Simulation summary

[rev-vdW-DF2//r2SCAN+rVV10] pristine W(110), reaction Mo(NtBu)2(NMe2)2 → Mo(NtBu)2(NMe2)* + NMe2* (Mo(NtBu)2(NMe2)2 = bis(tert-butylimido)bis(dimethylamido)molybdenum) at a full inhibitor layer of acetylacetone (enol) (bound by Hacac → C5H7O2* + ½ H2; 2.7 per nm²), less one molecule per cell,, 1.48 nm² cell (remark: not checked against measurements; its electronic state is in doubt): apparent barrier (transition state vs. separated reactants) = 0.49 eV, reaction barrier from the adsorbed state = 0.67 eV, increase in TS energy caused by the inhibitor, relative to the uninhibited surface, each at its best site = 5.24 eV
[optB88-vdW//r2SCAN+rVV10] a-SiO2 with an OH site density of 4.1 sites/nm², reaction O-H* + Mo(PhEt)2 → O-Mo(PhEt)(PhEt·H)* (Mo(PhEt)2 = bis(ethylbenzene)molybdenum) at a full inhibitor layer of trimethoxy(propyl)silane (bound by Si(nPr)(OMe)3 + H* → SiC5H13O2* + CH4O; 2.8 per nm²), less one molecule per cell,, 1.45 nm² cell (remark: not checked against measurements; an unconfirmed saddle; one patch of a glass that a learned potential made; the slab has a lower form): apparent barrier (transition state vs. separated reactants) = 0.33 eV, reaction barrier from the adsorbed state = 1.55 eV, increase in TS energy caused by the inhibitor, relative to the uninhibited surface, each at its best site = 0.84 eV
[rev-vdW-DF2//r2SCAN+rVV10] a-Al2O3 with an OH site density of 7.2 sites/nm², reaction Mo(MeCp)(CO)2(NO) → Mo(MeCp)(CO)(NO)* + CO (Mo(MeCp)(CO)2(NO) = dicarbonyl(methylcyclopentadienyl)(nitrosyl)molybdenum) at a full inhibitor layer of aniline (bound by aniline + OH* → C6H6N* + H2O; 4.5 per nm²), 1.11 nm² cell (remark: not checked against measurements; a structure isn't fully relaxed; a surface atom is drawn up, over an unknown barrier; from a constrained structure, not a true saddle; one patch of a glass that a learned potential made; the slab has a lower form): apparent barrier (transition state vs. separated reactants) = 5.91 eV, reaction barrier from the adsorbed state = 6.44 eV, increase in TS energy caused by the inhibitor, relative to the uninhibited surface, each at its best site = 5.57 eV
[r2SCAN+rVV10] pristine Ru(0001), reaction Hf(NO3)4 → HfN4O12* (with its ring open) at a full inhibitor layer of (dimethylamino)trimethylsilane (bound by SiMe3(NMe2) → SiC5H14N* + ½ H2; 1.9 per nm²), 1.57 nm² cell (remark: not checked against measurements; from a constrained structure, not a true saddle; other bonds change too; the inhibitors move aside, over an unknown barrier; the top may be a constrained point on the way into the layer): apparent barrier (transition state vs. separated reactants) = -1.51 eV
[PBE0-D3(BJ) on r2SCAN+rVV10 geometries] OSG network (SiCOH) of composition Si22C22O33H66 with as many CH3 groups as silicon atoms, reaction Si-CH3 + HF → Si-F + CH4 of one molecule with one Si-CH3 bond, lowest found in a search over such bonds (remark: barely checked against measurements; the glass is a bond-switching model; probably about 0.2 eV too low, to judge by coupled cluster on molecules): transition state energy ETS (referenced to the free gas and pristine glass) = 1.43 eV
[rev-vdW-DF2//r2SCAN+rVV10] bare Mo(110), reaction Ru(EtCp)(dmpd) → Ru(dmpd)* + EtCp* (Ru(EtCp)(dmpd) = (2,4-dimethylpentadienyl)(ethylcyclopentadienyl)ruthenium), 1.12 nm² cell (remark: r2SCAN+rVV10 missed its lab check on barriers; a higher saddle may lie on the way): apparent barrier (transition state vs. separated reactants) = -1.68 eV, largest barrier from any local minimum along the path = 2.46 eV
[optB88-vdW//r2SCAN+rVV10] a-TiO2 with an OH site density of 4.1 sites/nm², reaction MoCl5 → MoCl4* + Cl* at a full inhibitor layer of acetylacetone (enol) (bound by Hacac + OH* → C5H7O2* + H2O; 2.0 per nm²), 1.46 nm² cell (remark: not checked against measurements; from a constrained structure, not a true saddle; one patch of a glass that a learned potential made; the top may be a constrained point on the way into the layer): apparent barrier (transition state vs. separated reactants) = -1.01 eV, increase in TS energy caused by the inhibitor, relative to the uninhibited surface, each at its best site = 0.29 eV
[rev-vdW-DF2//r2SCAN+rVV10] a-Si3N4 slab terminated by NH2 (4.3 nm⁻²) and NH (4.3 nm⁻²), reaction N-H* + Ru(PhEt)(Et-chd) → N-Ru(Et-chd)(PhEt·H)* (Ru(PhEt)(Et-chd) = (1-ethyl-1,4-cyclohexadiene)(ethylbenzene)ruthenium) at a full inhibitor layer of acetic acid (bound by AcOH + NH2* → C2H3O2* + NH3; 4.3 per nm²), less one molecule per cell,, 1.16 nm² cell (remark: not checked against measurements; a spectator ligand has slipped on or left its metal; an unconfirmed saddle; its edge-sharing tetrahedra may be unusually reactive; one patch of a glass that a learned potential made; the slab has a lower form): apparent barrier (transition state vs. separated reactants) = 1.84 eV, increase in TS energy caused by the inhibitor, relative to the uninhibited surface, each at its best site = 0.78 eV
[rev-vdW-DF2 on r2SCAN+rVV10 geometries] amorphous Nb2O5, reaction Nb-O + H2O → Nb-OH + H-O of one molecule with one Nb-O bond, at one 1.86 Å bond picked for a low transition state and for a low product, with the attacked Nb bonded to 5 O, and the leaving O to 2 Nb at an angle of 110° to the bond (remark: barely checked against measurements; a learned potential made the glass; other bonds change too; probably about 0.2 eV too low, to judge by coupled cluster on molecules; the search is unsure in glasses with a metal; the attacked bond doesn't fully break; counted from a lower form of the glass): transition state energy ETS (referenced to the free gas and pristine glass) = -0.23 eV
[rev-vdW-DF2 on r2SCAN+rVV10 geometries] amorphous SiOC (9 at.% C, no H, modeled as Si42C10O64), reaction Si-C + H2O → Si-OH + H-C of one molecule with one Si-C bond, at one 1.89 Å bond picked as typical, with the attacked Si bonded to 2 O and 2 C, and the leaving C to 4 Si at angles of 84°, 103° and 112° to the bond (remark: barely checked against measurements; the glass is a bond-switching model; probably about 0.2 eV too low, to judge by coupled cluster on molecules): transition state energy ETS (referenced to the free gas and pristine glass) = 2.53 eV, transition-state energy above the molecule's lowest state beside the bond = 2.37 eV
[r2SCAN+rVV10] bare TiN(100), reaction [C5H7O2]* + Ru(PhEt)(Et-chd) → [C5H7O2]Ru(PhEt)* + Et-chd (Ru(PhEt)(Et-chd) = (1-ethyl-1,4-cyclohexadiene)(ethylbenzene)ruthenium) at a full inhibitor layer of acetylacetone (enol) (bound by Hacac → C5H7O2* + ½ H2; 3.4 per nm²), less one molecule per cell,, 1.78 nm² cell (remark: not checked against measurements; a higher saddle may lie on the way; from a constrained structure, not a true saddle): apparent barrier (transition state vs. separated reactants) = 1.60 eV
[PBE0-D3(BJ) on r2SCAN+rVV10 geometries] methyl-terminated OSG (SiCOH) with Me/Si ≈ 0.33 (Si30C10O55H30 cell), reaction Si-O + HF → Si-F + H-O of one molecule with one Si-O bond, at one 1.63 Å bond picked for a low transition state, with the attacked Si bonded to 4 O, and the leaving O to 2 Si at an angle of 127° to the bond (remark: barely checked against measurements; the glass is a bond-switching model; probably about 0.2 eV too low, to judge by coupled cluster on molecules): transition state energy ETS (referenced to the free gas and pristine glass) = 0.74 eV, transition-state energy above the molecule's lowest state beside the bond = 1.24 eV
[optB88-vdW//r2SCAN+rVV10] pristine Cu(111), reaction HfI4 → HfI3* + I* at a full inhibitor layer of acetic acid (bound by AcOH → C2H3O2* + ½ H2; 6.7 per nm²), less one molecule per cell,, 1.48 nm² cell (remark: not checked against measurements; from a constrained structure, not a true saddle; the inhibitors move aside, over an unknown barrier; the top may be a constrained point on the way into the layer): apparent barrier (transition state vs. separated reactants) = 0.00 eV, increase in TS energy caused by the inhibitor, relative to the uninhibited surface, each at its best site = 1.96 eV
[ωB97M-V//r2SCAN+rVV10] hydroxylated monoclinic ZrO2(-111) facet bearing 4.5 bridging OH groups per square nanometer, reaction O-H* + Ru(tmm)(CO)3 → O-Ru(CO)3(tmm·H)* (Ru(tmm)(CO)3 = tricarbonyl(trimethylenemethane)ruthenium) at a full inhibitor layer of bis(dimethylamino)dimethylsilane (bound by SiMe2(NMe2)2 + H* → SiC4H12N* + C2H7N; 2.3 per nm²), 1.33 nm² cell (remark: not checked against measurements; from a constrained structure, not a true saddle; other bonds change too; the reference layer relaxed to a lower form): apparent barrier (transition state vs. separated reactants) = 4.20 eV, reaction barrier from the adsorbed state = 4.63 eV, increase in TS energy caused by the inhibitor, relative to the uninhibited surface, each at its best site = 3.76 eV
[optB88-vdW//r2SCAN+rVV10] bare Co(0001), reaction Hf(NMe2)4 → Hf(NMe2)3* + NMe2* (Hf(NMe2)4 = tetrakis(dimethylamido)hafnium) at a full inhibitor layer of (dimethylamino)trimethylsilane (bound by SiMe3(NMe2) → SiC5H14N* + ½ H2; 2.0 per nm²), 1.47 nm² cell (remark: not checked against measurements; a structure isn't fully relaxed; from a constrained structure, not a true saddle; the inhibitors move aside, over an unknown barrier): apparent barrier (transition state vs. separated reactants) = 1.17 eV, reaction barrier from the adsorbed state = 2.27 eV
[r2SCAN+rVV10] hydrogenated amorphous SiCN with 21 atomic percent hydrogen (simulated as Si46N32C26H28), reaction Si-H + HF → Si-F + H2 of one molecule with one Si-H bond, at one 1.47 Å bond picked for a low transition state, with the attacked Si bonded to 1 H, 2 N and 1 C, and the leaving H to 1 Si (remark: barely checked against measurements; the glass is a bond-switching model; other bonds change too; this glass's gap and easiest reactions may be those of defects; probably about 0.2 eV too low, to judge by coupled cluster on molecules; the highest of 3 saddles; the H passes by way of another atom; a higher saddle may lie on the way): transition state energy ETS (referenced to the free gas and pristine glass) = 0.46 eV, transition-state energy above the molecule's lowest state beside the bond = 0.66 eV
[r2SCAN on r2SCAN+rVV10 geometries] Si32P4O74 model of phosphosilicate glass with one phosphorus atom per eight silicon atoms, reaction P-O + H2 → P-H + H-O of one molecule with one P-O bond, at one 1.55 Å bond picked as typical, with the attacked P bonded to 4 O, and the leaving O to 1 P and 1 Si at an angle of 145° to the bond (remark: barely checked against measurements; the glass is a bond-switching model; probably about 0.2 eV too low, to judge by coupled cluster on molecules; the highest of 2 saddles; the H passes by way of another atom; a higher saddle may lie on the way): transition state energy ETS (referenced to the free gas and pristine glass) = 2.33 eV, transition-state energy above the molecule's lowest state beside the bond = 2.07 eV
[r2SCAN on r2SCAN+rVV10 geometries] hydrogenated amorphous SiCN with 39 atomic percent hydrogen (simulated as Si36N22C28H54), reaction Si-H + CH3OH → Si-OCH3 + H2 of one molecule with one Si-H bond, at one 1.5 Å bond picked for a low transition state, with the attacked Si bonded to 2 H, 1 N and 1 C, and the leaving H to 1 Si (remark: barely checked against measurements; the glass is a bond-switching model; probably about 0.2 eV too low, to judge by coupled cluster on molecules): transition state energy ETS (referenced to the free gas and pristine glass) = 1.23 eV, transition-state energy above the molecule's lowest state beside the bond = 1.53 eV